Calculated properties

diamond cubic Si (Fd-3m), Zn on Si's site next to interstitial Cr, charge 0, spin 2, about Cs symmetry, nucleus: Cr with 1 Zn at 2.45 Å and 9 Si at 2.54 to 2.84 Å, part of the defect and with the most spin | PBEsol on HSE06 geometries (remark: transition-metal guests' couplings missed their lab check; the orbital term is left out, and may be large) | isotropic ⁵³Cr hyperfine coupling a 11.5 MHz | axial ⁵³Cr hyperfine coupling b (A∥ = a + 2b) -2.10 MHz
diamond-cubic Ge (Fd-3m), Cr on Ge's site, at the measured lattice, charge -1, spin 3/2, about C3v symmetry, nucleus: Cr with 4 Ge at 2.45 to 2.46 Å, part of the defect and with the most spin | r²SCAN on HSE06 geometries (remark: transition-metal guests' couplings missed their lab check; may be spin-contaminated; sensitive to the k-mesh; the orbital term is left out, and may be large; in a test radical the isotropic part was over 25% off the all-electron value) | isotropic ⁵³Cr hyperfine coupling a -4.80 MHz | axial ⁵³Cr hyperfine coupling b (A∥ = a + 2b) -3.20 MHz